Sr2Fe2OS2F2 (I4/mmm), calculated at 300 K; r2SCAN; median heat-carrier speed in the least thermally conductive direction: 2.4 km/s; median τ_ph (heat carriers, lowest-κ direction): 13 ps
RbCoCl3 (P6_3/mmc), calculated at 300 K; r²SCAN+U+rVV10; median heat-carrier speed in the most thermally conductive direction: 2.7 km/s; median phonon scattering time for heat-carrying modes in the direction of best heat conduction: 2.0 ps
MnPtSe4 (C2/m), calculated at 600 K; r²SCAN+rVV10; median heat-carrier speed in the least thermally conductive direction: 0.61 km/s; median τ_ph (heat carriers, lowest-κ direction): 14 ps
NbSe2Br2 (C2/m), calculated at 600 K; r²SCAN+rVV10; median heat-carrier speed in the most thermally conductive direction: 2.1 km/s; median phonon scattering time for heat-carrying modes in the direction of best heat conduction: 8.7 ps
K2CuVS4 (Fddd), calculated at 300 K; r²SCAN+rVV10; median heat-carrier speed in the least thermally conductive direction: 1.4 km/s; median τ_ph (heat carriers, lowest-κ direction): 9.8 ps
GaSCl (Pmn21), at 300 K; r²SCAN+rVV10; median heat-carrier speed in the most thermally conductive direction: 1.9 km/s; median phonon scattering time for heat-carrying modes in the direction of best heat conduction: 5.9 ps
AgSbTeO6 (P-31c), calculated at 300 K; r2SCAN; median heat-carrier speed in the least thermally conductive direction: 1.1 km/s; median τ_ph (heat carriers, lowest-κ direction): 7.0 ps
Ba2YInTe5 (Cmc2_1), calculated at 300 K; r²SCAN+rVV10; median heat-carrier speed in the least thermally conductive direction: 1.1 km/s; median τ_ph (heat carriers, lowest-κ direction): 23 ps
KYO2 (R-3m), at 300 K; r2SCAN; median heat-carrier speed in the least thermally conductive direction: 2.3 km/s; median τ_ph (heat carriers, lowest-κ direction): 9.8 ps
Ca2Al2Se5 (P-3m1), calculated at 300 K; r²SCAN+rVV10; median heat-carrier speed in the least thermally conductive direction: 1.4 km/s; median τ_ph (heat carriers, lowest-κ direction): 69 ps
MgNiSiO4 olivine, calculated at 300 K; r²SCAN+U; median heat-carrier speed in the most thermally conductive direction: 3.2 km/s; median phonon scattering time for heat-carrying modes in the direction of best heat conduction: 9.2 ps
BaTm2Se4 (Pnma), calculated at 300 K; r²SCAN+rVV10; median heat-carrier speed in the most thermally conductive direction: 1.3 km/s; median phonon scattering time for heat-carrying modes in the direction of best heat conduction: 11 ps
TlCuHfS3 (Cmcm), at 300 K; r2SCAN; median heat-carrier speed in the most thermally conductive direction: 1.9 km/s; median phonon scattering time for heat-carrying modes in the direction of best heat conduction: 3.1 ps
KSrNb2O6F (Immm), calculated at 300 K; r2SCAN; median heat-carrier speed in the least thermally conductive direction: 1.6 km/s; median τ_ph (heat carriers, lowest-κ direction): 9.9 ps
GaAl2Te3 (C2/m), at 300 K; r²SCAN+rVV10; median heat-carrier speed in the most thermally conductive direction: 1.5 km/s; median phonon scattering time for heat-carrying modes in the direction of best heat conduction: 28 ps
SrRuO3 (C2/m), calculated at 300 K; r2SCAN; median heat-carrier speed in the most thermally conductive direction: 2.7 km/s; median phonon scattering time for heat-carrying modes in the direction of best heat conduction: 5.6 ps
YScOSe2 (P4/nmm), calculated at 600 K; r2SCAN; median heat-carrier speed in the least thermally conductive direction: 1.9 km/s; median τ_ph (heat carriers, lowest-κ direction): 8.2 ps
AgS2 (C2/m), at 600 K; r²SCAN+rVV10; median heat-carrier speed in the most thermally conductive direction: 1.8 km/s; median phonon scattering time for heat-carrying modes in the direction of best heat conduction: 3.9 ps
TlBS3 (P2_1/c), calculated at 300 K; r2SCAN; median heat-carrier speed in the least thermally conductive direction: 0.88 km/s; median τ_ph (heat carriers, lowest-κ direction): 4.3 ps
Nd4O4Se3 (Amm2), calculated at 300 K; r2SCAN; median heat-carrier speed in the least thermally conductive direction: 1.8 km/s; median τ_ph (heat carriers, lowest-κ direction): 25 ps
BaAu2SiS4 (I222), calculated at 300 K; r²SCAN+rVV10; median heat-carrier speed in the least thermally conductive direction: 0.88 km/s; median τ_ph (heat carriers, lowest-κ direction): 15 ps
SrLa2O4 (Pnma), calculated at 300 K; r2SCAN; median heat-carrier speed in the most thermally conductive direction: 1.7 km/s; median phonon scattering time for heat-carrying modes in the direction of best heat conduction: 1.7 ps
BaB2S6 (Cmce), calculated at 300 K; r2SCAN; median heat-carrier speed in the least thermally conductive direction: 1.5 km/s; median τ_ph (heat carriers, lowest-κ direction): 22 ps
Ca3BiO3Cl3 (Pnma), calculated at 300 K; r2SCAN; median heat-carrier speed in the least thermally conductive direction: 1.1 km/s; median τ_ph (heat carriers, lowest-κ direction): 1.4 ps
La2AgP2O (C2/m), at 600 K; r2SCAN; median heat-carrier speed in the most thermally conductive direction: 1.9 km/s; median phonon scattering time for heat-carrying modes in the direction of best heat conduction: 4.5 ps
BaMnO2Se (Cmcm), calculated at 600 K; r2SCAN; median heat-carrier speed in the least thermally conductive direction: 1.5 km/s; median τ_ph (heat carriers, lowest-κ direction): 5.2 ps
CdI2-type VCl2 (P-3m1), at 600 K; r²SCAN+U+rVV10; median heat-carrier speed in the least thermally conductive direction: 1.4 km/s; median τ_ph (heat carriers, lowest-κ direction): 9.4 ps
GdCuO3 (Pnma), at 300 K; r2SCAN; median heat-carrier speed in the most thermally conductive direction: 2.4 km/s; median phonon scattering time for heat-carrying modes in the direction of best heat conduction: 14 ps
Cu2HfTe2Se (C2/m), calculated at 300 K; r2SCAN; median heat-carrier speed in the most thermally conductive direction: 1.4 km/s; median phonon scattering time for heat-carrying modes in the direction of best heat conduction: 21 ps
NiP2S6 (C2), calculated at 300 K; r²SCAN+rVV10; median heat-carrier speed in the most thermally conductive direction: 2.9 km/s; median phonon scattering time for heat-carrying modes in the direction of best heat conduction: 18 ps
AlGeS (R-3m), calculated at 600 K; r²SCAN+rVV10; median heat-carrier speed in the most thermally conductive direction: 2.5 km/s; median phonon scattering time for heat-carrying modes in the direction of best heat conduction: 10 ps
Ba2BiInS5 (Cmc2_1), calculated at 600 K; r²SCAN+rVV10; median heat-carrier speed in the most thermally conductive direction: 1.4 km/s; median phonon scattering time for heat-carrying modes in the direction of best heat conduction: 4.0 ps